| Compound | Space group | Theory | Density [g/cm³] | Cohesive energy [eV/atom] | measured |
|---|---|---|---|---|---|
| CsS | Cm, no. 8 | DFT (r2SCAN) | 3.05 | 2.88 | CsS (Immm): density = 3.83 g/cm³ |